Calculated properties

We ran DFT (r2SCAN) on the H-vacancy pair (H_{i}–V_{O}) in sinoite (Si2N2O) (net charge +1 e) (remark: such values missed their lab check; the H fills the vacancy; the frozen core may make Si's shifts 10 to 20% too large) and found that its Si 2p ΔBE (initial state, defective minus perfect crystal, 2-atom average at 1.7 Å from the defect center) is 1.18 eV, its Si 2p ΔBE (initial state, defective minus perfect crystal, 2-atom average at 3.4 Å from the defect center) is 0.68 eV and its initial-state shift in Si 2p core-electron binding energy (ΔCEBE) from its perfect-crystal value, for a single atom 3.6 Å from the defect center is 0.66 eV.

When an Os-for-Si substitution (Os_{Si}) in zinc blende SiGe (space group F-43m) (chemically ordered alloy, defect charge 0) is calculated with DFT (r2SCAN) (remark: such values missed their lab check; metastable, as the same atoms form a lower defect; one k-point can split like atoms by about 0.3 eV; the frozen core may make Si's shifts 10 to 20% too large), the Si 2p ΔBE (initial state, defective minus perfect crystal, 12-atom average at 3.9 Å from the defect center) is -0.05 eV.

We ran DFT (r2SCAN) on the O-Be pair (O_{i}–Be_{Si}) in 4H-SiC (4H phase, q = 0, Si lattice site with 4 Si–C distances of 1.89–1.90 Å) (remark: such values missed their lab check) and found that its silicon 2p initial-state chemical shift in binding energy, referenced to the perfect lattice and averaged over the 3 atoms in the higher-valued of 2 distinct sets lying 3.1 Å from the centre of the defect is -0.07 eV, its Si 2p binding energy shift from the defect-free crystal in the initial-state approximation, for one atom 3.2 Å from the defect centre (lower value of 2 site types at this distance) is -0.11 eV, its Si 2p BE shift vs. defect-free bulk in the initial-state approximation (single atom 3.2 Å from the defect centre, higher-valued of 2 environments at this distance) is -0.04 eV, its initial-state shift in Si 2p core-electron binding energy (ΔCEBE) from its perfect-crystal value, for a single atom 3.3 Å from the defect center is -0.24 eV and its initial-state shift in C 1s core-electron binding energy (ΔCEBE) from its perfect-crystal value, for a single atom 3.5 Å from the defect center is -0.06 eV.